Computed values

Q: What does PET-OMat-S+D3(BJ) (machine-learned potential) give for In incorporated on the Ga sublattice (InGa) in monoclinic Ag$_{2}$Ga$_{2}$SSe$_{3}$ [#5] (on 1 of 8 sublattice sites)?
A: The substitutional energy is 0.25 eV.

Q: What does SCAN+rVV10 give for tetragonal LaTiSi [#129]?
A: The N(E) within ~0.4 eV of E$_{F}$ is 1.115 states/eV per atom.

Task: estimate the r2SCAN meta-GGA result for a neutral Pd vacancy in PdAl3 [Pnma] (32-atom cell, Pd-rich).
Answer: defect formation energy 2.76 eV

Task: estimate the PET-MAD-S 1.6 (machine-learned potential) result for the (010) surface of Ti3Cu2Al4 [C2/m] (6.4 Å film).
Answer: surface energy γ 1.79 J m-2

Q: What does SevenNet-0 (machine-learned potential) give for cubic Al$_{4}$As$_{3}$P [#221]?
A: The ΔE$_{f}$ is -0.26 eV/atom.

Task: estimate the mBEEF result for Zn incorporated on the Ge sublattice (ZnGe) (5-fold site) in tetragonal Ru$_{2}$Ge$_{3}$ (on 1 of 24 sublattice sites) (remark: doubtful: it includes the strain energy of another functional's geometry).
Answer: substitutional energy 1.54 eV

Q: What does DFT-LDA give for a sheet of LiO2Cl?
A: The E$_{vac}$ − E$_{CBM}$ is 0.93 eV.

Q: What does r2SCAN meta-GGA give for monoclinic Ti$_{6}$C$_{3}$N$_{2}$ [#12]?
A: The ΔE$_{f}$ is -1.42 eV/atom.

Task: estimate the SCAN+rVV10 result for a neutral N interstitial in WMo3N2 [P-4m2] (24-atom cell, from the pure elements) (remark: doubtful: it includes the strain energy of another functional's geometry).
Answer: defect formation energy -0.63 eV

Q: What does r2SCAN meta-GGA give for the (100) facet of tetragonal Hf$_{5}$N$_{4}$ [#87] (film thickness 10.6 Å)?
A: The N(E) within ~0.2 eV of E$_{F}$ is 0.474 states/eV per atom.

Q: What does r²SCAN+rVV10 give for tetragonal yttrium nickel borocarbide (YNi$_{2}$B$_{2}$C) [#139] (remark: doubtful: it includes the strain energy of another functional's geometry)?
A: The ΔE$_{f}$ is -0.59 eV/atom.

Q: What does r2SCAN meta-GGA give for a (10$\bar{1}$0)-oriented slab of caesium bromide (CsBr) (thickness t ≈ 13 Å)?
A: The theoretical direct gap E$_{g}$,dir is 4.526 eV.

Task: estimate the rev-vdW-DF2 result for Zr substituting for Ir in B2 IrAl [Pm-3m] (1 in 16).
Answer: N(E) within ~0.4 eV of E$_{F}$ 0.455 states/eV per atom

Task: estimate the N12 result for B incorporated on the N sublattice (BN) (next to 4 Al) in trigonal WMoAl$_{2}$N$_{4}$ [#156] (on 1 of 16 sublattice sites).
Answer: theoretical occupied-unoccupied gap 0.000 eV

Task: estimate the DFT (PBEsol) result for Ti4In2C [I41/amd] (remark: without LO-TO splitting).
Answer: highest phonon wavenumber at q = 0 (without LO–TO splitting) 673 1/cm

Q: What does r2SCAN meta-GGA give for a neutral Ir vacancy (VIr) in monoclinic IrPt$_{3}$Ge$_{4}$ [#6] (32-atom supercell, elemental reference states)?
A: The defect formation energy is 1.00 eV.